HSE03 run on HfTi2GeO8 in Cmmm finished: calculated smallest direct gap = 3.221 eV
DD-RSH-CAM run on ZrTi2O6 in Cm, at 2.5 GPa finished: calculated smallest direct gap = 5.949 eV
HSE run on Rb₂CaMgF₆ (rubidium calcium magnesium fluoride) in Fm3̄m, #225, at 1.5 gigapascals finished: calculated smallest direct gap = 9.255 eV
r²SCAN run on Al₂WO₆ (aluminum tungsten oxide) in P3̄1m, #162, at 2.5 gigapascals finished: calculated smallest direct gap = 3.285 eV
GGA-PBEsol run on MgBe₂P₂ (magnesium beryllium phosphide) in P3̄m1, #164 finished: calculated smallest direct gap = 2.683 eV
SCAN run on In₂S₂Se in Immm, #71 finished: calculated smallest direct gap = 0.918 eV
LDA run on MgZn2S2Se in I-4m2, +1.5% shear strain between [110] and [001] finished: calculated smallest direct gap = 2.095 eV
HSE run on Sc₂Se₃ (scandium selenide) in Immm, #71, [010] axis strained uniaxially by -0.5% finished: calculated smallest direct gap = 2.208 eV [observed: unstrained Sc2Se3 (Fddd): band gap 2.13 eV]
PBEsol+D3+SOC run on Mg₂SSe in R3̄m, #166, -2% biaxial strain parallel to (0001) finished: calculated smallest direct gap = 2.583 eV
HSE run on TiGeO₄ in Cmmm, #65 finished: calculated smallest direct gap = 2.951 eV
GW (G0W0@HSE06) run on CaMoSe₄ (calcium molybdenum selenide) in I4₁/a, #88, at the lattice parameters of SrMoSe₄ finished: calculated smallest direct gap = 1.388 eV
DD-RSH-CAM run on LuTaSe4 in P2/c finished: calculated smallest direct gap = 1.202 eV
HISS run on Hg₃ZnS₃Te in Pm, #6 finished: calculated smallest direct gap = 0.954 eV, hole mass (harmonic mean over directions) = 0.236 m_e
HSE run on K₂Rb₂SSe in P4mm, #99 finished: calculated smallest direct gap = 2.657 eV, median energy of the optical transitions = 6.580 eV
B3LYP run on Mg2Zn2SeTe3 in Cm finished: calculated smallest direct gap = 2.545 eV
HISS run on Be₂PN₃ in Cmc2₁, #36, at 2.5 gigapascals finished: calculated smallest direct gap = 7.224 eV